Calculated properties

At the r²SCAN molecular dynamics level, one impact of a neutral 25 eV Xe atom on bare (111) face of Cu (incident along the normal, aimed at a point 0.1 Å from the highest Cu atom, on a line that passes 0.10 Å from Cu at the top and 1.36 Å from Cu 2.1 Å below the top, slab at 0 K, depths below the host's highest atom, negative above it) (remark: one trajectory, not a mean) shows a distance from the projectile to its nearest atom (at 64.8 fs) of 2.22 Å, a distance from the projectile to its nearest atom (at 105 fs) of 2.66 Å, a distance from the projectile to its nearest atom (at 236.6 fs) of 2.99 Å, a distance from the projectile to its nearest atom (at 356.1 fs) of 3.92 Å, a distance from the projectile to its nearest atom (at 430.3 fs) of 3.63 Å and a distance from the projectile to its nearest atom (at 538 fs) of 4.46 Å.
According to G0W0@ωB97X-D3(BJ)//ωB97X-D3(BJ), gaseous GaBr3(PMe3) (name: tribromo(trimethylphosphine)gallium) (remark: not checked against measurements) has a binding energy of occupied level 8 (counted from the highest, with levels of like energy grouped) of 14.9 eV, a binding energy of occupied level 9 (counted from the highest, with levels of like energy grouped) of 15.5 eV, a binding energy of occupied level 10 (counted from the highest, with levels of like energy grouped) of 16.1 eV, a binding energy of occupied level 11 (counted from the highest, with levels of like energy grouped) of 16.6 eV, a binding energy of occupied level 12 (counted from the highest, with levels of like energy grouped) of 19.2 eV and a binding energy of occupied level 13 (counted from the highest, with levels of like energy grouped) of 23.0 eV.
According to harmonic transition-state theory on optB88-vdW//rev-vdW-DF2, the CH2C(O)CHCC* + O* → CHC(O)CHCC* + OH* step on the (100) surface of Rh (remark: the same calculation in rev-vdW-DF2 missed its lab check on barriers; the barrier may be too low, as DFT didn't follow the whole path) has a log10 of the forward rate constant in s⁻¹ (200 °C, per site at unit coverages) of -2.2, a log10 of the forward rate constant in s⁻¹ (300 °C, per site at unit coverages) of 0.3, a log10 of the forward rate constant in s⁻¹ (400 °C, per site at unit coverages) of 2.0 and a log10 of the backward rate constant in s⁻¹ (300 °C, per site at unit coverages) of 3.8.
According to DD-PBE0 on HSE06 geometries, Al on Zr's site next to La on Zr's site in HfZrO4 (Pc) (polar orthorhombic phase, Hf and Zr in alternate (001) planes, charge -1, spin 1/2, about C1 symmetry, nucleus: Hf with 7 O at 2.05 to 2.30 Å, 2.14 Å from the atom with the most spin) (remark: this charge is never the stable one) has a net spin on the atom (in its Voronoi cell) of 0.005 electrons.
At the hybrid DFT (HSE06) level, Si at the Ga site near the GaN(0001) interface with Al2O3 on top (0.9 Å into the GaN from interface 1, the Ga face, (0001), of GaN against Al2O3) (remark: one site in one model; one charge is only metastable; this method missed its lab check) shows a transition level above valence band of GaN (+1/-1) of 4.00 eV.
According to r²SCAN+rVV10, the reaction Hf* + 4 F* + 3 NH3(g) → Hf vacancy + HfF(NH2)3(g) + 3 HF(g) at a top Hf atom (originally bonded to 6 F) on HfF4(100) facet (1.52 nm² cell) (remark: this method missed its lab check on which materials etch) has an overall reaction energy per atom removed of 7.33 eV.
At the r²SCAN ΔSCF on r²SCAN+rVV10 geometries level, a Si atom (in C4H12NSi; bonded to 2 H and N, and to O of the surface) of the adsorbed product of the step O-H* + SiH2(NEt2)2 → O-SiH2(NEt2)* + HNEt2 on hydroxylated hexagonal (wurtzite) ZnO(10-10) with terminal OH at 3.0, bridging OH at 3.0 and H2O at 3.0 per nm² (coverage 0.75 per nm²) (remark: its lab check passed, but had no case like this; the product may have lower forms) shows a core-level Si 2p3/2 binding energy (from the vacuum level of the adsorbate-free surface, calibrated to one measured line) of 105.45 eV.
At the DFT (r2SCAN) level, an ordered alloy with Ir substituting for 1 of 16 Ru atoms in ruthenium (Ru) (P6_3/mmc) (neutral Ru15Ir cell of symmetry P-6m2, in tension along [0001], other stresses relaxed) shows a strain energy (at 1% tensile strain) of 2.4 meV/atom, a strain energy (at 2.5% tensile strain) of 14.7 meV/atom, a strain energy (at 5% tensile strain) of 56.7 meV/atom, a strain energy (at 7.5% tensile strain) of 122.1 meV/atom, a strain energy (at 8.8% tensile strain) of 162.1 meV/atom and a strain energy (at 10% tensile strain) of 205.5 meV/atom.
According to rev-vdW-DF2, SiFI2* dissociation to SiFI* + I* on the Ti5Si3(0001) surface exposing both Si and Ti (remark: not checked against measurements; the program warned about an electronic state) has a reaction energy (each species adsorbed separately) of -1.43 eV.
According to r²SCAN+rVV10, a Si atom (in Cl3Si; bonded to 3 Cl, and to Si of the surface) of reacted SiCl4 (split into Cl3Si (on Si) and Cl (on Si)) on clean Si(111)-(2×2) adatom–rest-atom surface (coverage 0.65 per nm²) (remark: the real surface's full reconstruction is left out; other products may be lower) has a bond length Si-Cl of 2.05 Å, a bond length Si-Si (to the surface) of 2.34 Å and a height above the adsorbate-free surface's top heavy atom of 1.2 Å.
At the DFT (r2SCAN) level, the B(Si)–O(i) complex in zinc-blende Si0.5Ge0.5 (F-43m) (an ordered alloy, charge -1, C1 but nearly Cs symmetry, local vibrational mode: the highest of 6, mainly a stretch of Si-O) (remark: the structure may be metastable in r2SCAN) shows a share of the mode's kinetic energy (on the defect's O) of 0.77, a share of the mode's kinetic energy (on a Si 1.60 Å from the defect's O) of 0.22 and an angle of the motion from a ⟨111⟩ direction (for the defect's O) of 3 degrees.
At the RPBE//rev-vdW-DF2 level, the ring species CH(SiI)CHCHCHCH adsorbed on HfSi(210) with Si as the outermost layer (b axis shortest, a axis longest) (remark: the same calculation in rev-vdW-DF2 missed its lab check; some starts fell apart, so it may be short-lived) shows a formation energy (against HI(g), SiH4(g), CH4(g) and H2(g)) of 5.31 eV.
According to HSE06 ΔSCF, an O atom (bonded to 1 P at 1.65 Å and 1 Si at 1.66 Å with an angle of 147°; bonded to the added P; at the Si/SiO2 interface at the channel's lower face) at a Si dangling bond (backed by two Si and one O) with P in place of the Si (charge 0; 0.3 Å into the Si from the Si/SiO2 interface at the channel's lower face) in a stack of La-doped HfO2/SiO2/Si(001) (remark: atoms' shifts narrowly missed their lab check; one small model of the interface) has a core-level O 1s binding-energy shift (relative to the same atom without the defect) of 0.13 eV.
At the r²SCAN+rVV10 level, a bilayer of GaSe-type In2SSe (S-In-In-Se from the bottom) on InSe sliding from AbbA BaaB to AbbA CbbC stacking (sites lettered from the bottom, anions in capitals, strained to a common lattice) (remark: not checked against measurements) shows a lattice constant of 3.966 Å, a biaxial strain of the InSe layer of -0.97 %, a biaxial strain of the GaSe-type In2SSe (S-In-In-Se from the bottom) layer of 0.93 %, a magnitude of the electrostatic potential step across a lone GaSe-type In2SSe layer on this lattice of 0.169 V, a change in the electrostatic potential step (vacuum above minus below) of 24.3 mV and a switchable 2D polarization (half the magnitude of the change in the vertical dipole per area) of 0.108 pC/m.
According to optB86b-vdW on r²SCAN geometries, an Os(N) center in titanium nitride (TiN) (Fm-3m) (rich limits set by the pure elements or spontaneous vacancies, ignoring other compounds) (remark: not checked against measurements) has a solution energy (Ti-rich, Os from bulk Os) of 6.55 eV and a solution energy (N-rich, Os from bulk Os) of 9.06 eV.
At the ωB97M-V//ωB97X-D3(BJ) level, gaseous Cu(NH2)(acac) (name: (acetylacetonato)(amido)copper) (remark: spin-contaminated) shows a N 2p share of the orbital emptied by vertical ionization of 87 %, a Cu 3d share of the orbital emptied by vertical ionization of 9 % and a root-mean-square radius of the orbital emptied by vertical ionization of 1.3 Å.
According to DFT (r2SCAN), an In atom (bonded to 5 O; to 6 O without the defect; 2.34 Å from the defect) at an O vacancy (charge 0; the missing O was bonded to 2 In and 2 Zn; nearest metals Zn at 1.6 Å, Zn at 1.7 Å, In at 2.0 Å, In at 2.3 Å and Ga at 3.3 Å) in amorphous In-Ga-Zn oxide (In:Ga:Zn = 5:1:3) (remark: not checked against measurements; a learned potential made the glass; the structure isn't a minimum in HSE06; with the core hole its sign may differ) has an initial-state In 1s binding-energy shift (relative to its element's mean in the defect-free film) of 0.43 eV and an initial-state In 1s binding-energy shift (relative to the same atom without the defect) of 0.30 eV.
At the DFT (r2SCAN) level, a vacancy of O next to a vacancy of O in alpha-quartz SiO2 (P3221) (net spin 1 μB at charge +1 and 0 μB at charge 0, in a metastable form at charge +1) (remark: one charge is never the lowest (negative U); the carrier changes its orbital on the way; such barriers missed their lab check, and real ones can be far lower) shows a classical capture barrier from the configuration-coordinate curves (electron capture at charge +1) of 1.71 eV.
At the DD-r²SCAN level, the P(Si)–Ti(Si) complex in β-silicon nitride (in its lowest form at each charge) (remark: the supercell may bias an open shell's anisotropy; not checked against measurements) shows a lowest principal value of the elastic dipole (positive if it expands the crystal) (charge -2, Fermi level at the valence band top) of 12.8 eV, a middle principal value of the elastic dipole (positive if it expands the crystal) (charge -2, Fermi level at the valence band top) of 14.2 eV and a highest principal value of the elastic dipole (positive if it expands the crystal) (charge -2, Fermi level at the valence band top) of 29.3 eV.
At the rev-vdW-DF2 level, the reaction Ni(iPr-amd)2* → Ni(iPr-amd)* + iPr-amd* on Al/Ni-terminated NiAl(110) precovered with 3.0 C2H5 per nm² (1.64 nm² cell, iPr-amd: N,N'-diisopropylacetamidinate) (remark: this method missed its lab check on clean surfaces' barriers; the surface itself rearranges; any barrier to entering the layer is left out; DFT didn't follow the whole path) shows an energy of the transition state relative to the gas-phase reactant of -0.94 eV.
At the hybrid DFT (HSE06) level, an As vacancy in the interface region of Al2O3 on As-terminated In0.5Ga0.5As(001) (6.8 Å into the In0.5Ga0.5As from interface 1, the upper As-terminated (001) face of In0.5Ga0.5As against Al2O3, at a site bonded to 2 Ga + 2 In) (remark: one site in one model; one charge is only metastable; the defect moves or rebonds away from this site; not converged with the cell's size; this method missed its lab check) shows a transition level above valence band of In0.5Ga0.5As (-1/-3) of 0.91 eV, a transition level below conduction band of In0.5Ga0.5As (-1/-3) of -0.39 eV, a transition level above valence band of amorphous Al2O3 (-1/-3) of 4.97 eV and a transition level below conduction band of amorphous Al2O3 (-1/-3) of 0.46 eV.
According to optB88-vdW//rev-vdW-DF2, Si2H6 on Co/Si-terminated CoSi(100) + 1.3 iPr-amd/nm² precoverage (1.56 nm² cell, iPr-amd: N,N'-diisopropylacetamidinate) (remark: the same calculation in rev-vdW-DF2 missed its lab check on clean surfaces; it may split as it lands) has an adsorption energy (negative if bound) of -2.10 eV.
At the DFT (LDA) level, polar o-ZrO2 co-doped on the cation sublattice with Sr (3.12%) and W (3.12%) (stress-free, one quasi-random Zr30SrWO64 cell, uniform polarization reversal with oxygen crossing the cation planes, through Pbcm) (remark: not checked against measurements) shows a switching barrier of 126.9 meV per formula unit, an energy of the reversed state relative to the start, with the dopants left in place of 0.1 meV per formula unit and a spontaneous polarization (half the charge switched along c) of 66.5 μC/cm².
According to r²SCAN+rVV10, GaN with dual cation substitution by Mg (25%) and Mo (8.33%) in the layered-hexagonal (h-BN-type) phase, layers held planar (stress-free, one quasi-random Ga32Mg12Mo4N48 cell) (remark: the same calculation in HSE06 missed its lab check; an electronic state is unsure; a structure has almost no gap, so the k-mesh may be too coarse) has a theoretical band gap (counting any defect levels) of 0.03 eV.